Formula; Symmetry; Method; Surface energy [J/m²]
(101) tetragonal Zr4CuAl surface; I422, #97; DFT-r2SCAN; 1.8
(010) triclinic CaAsP2 surface; P-1, #2; DFT-r2SCAN; 0.4